Simulation summary

formula	space group	functional	result
monoclinic C₆H₁₃Cl₃CoN₂	P2₁	r2SCAN+rVV10	magnetic moment at the Co site 2.40 μ_B
tetragonal Ni₁₅IrZn₄	P4/mmm	r²SCAN	magnetic moment at the Ir site 0.73 μ_B
monoclinic Al₂AmCl₈	P2/c	r2SCAN+rVV10	magnetic moment at the Am site 6.63 μ_B
orthorhombic ScCoCu	Imma	r²SCAN	magnetic moment at the Sc site -0.23 μ_B; magnetic moment at the Co site 1.44 μ_B; magnetic moment at the Cu site -0.04 μ_B
Fe5Pt6Cu	Cmmm	r²SCAN	magnetic moment at the Cu site 0.07 μ_B
LiCeZrS4	Imma	r²SCAN	magnetic moment at the Ce site 0.94 μ_B
Tl2Mn(H2P2O7)2·2H2O	P-1	r2SCAN+U	magnetic moment at the Mn site 4.28 μ_B
Mn2RhPd9	P4/mmm	r²SCAN	magnetic moment at the Mn site 4.19 μ_B; magnetic moment at the Rh site 1.18 μ_B
tetragonal La₂YSb₂	P4/mbm	r2SCAN+rVV10	magnetic moment at the La site 0.11 μ_B; magnetic moment at the Y site 0.13 μ_B
hexagonal YIr₂Al₃	P6/mmm	r²SCAN	magnetic moment at the Y site 0.09 μ_B; magnetic moment at the Ir site 0.06 μ_B
Sr5InGa2	I4/mcm	r²SCAN	magnetic moment at the In site -0.17 μ_B
K4Ru2H7P4O18	P21/c	r²SCAN	magnetic moment at the Ru site 1.06 μ_B
monoclinic LiCeIn₂Br₆	P2₁/c	r2SCAN+U	magnetic moment at the Ce site 1.01 μ_B
trigonal GdYMn₂Cl₂	P3m1	r2SCAN+rVV10	magnetic moment at the Gd site 7.14 μ_B; magnetic moment at the Y site -0.13 μ_B
rhombohedral CrTiS₃	R3̄	r²SCAN	magnetic moment at the Cr site 2.91 μ_B; magnetic moment at the Ti site 0.67 μ_B; magnetic moment at the S site -0.06 μ_B
monoclinic KEuP₄O₁₂	P2₁	r²SCAN	magnetic moment at the Eu site 5.94 μ_B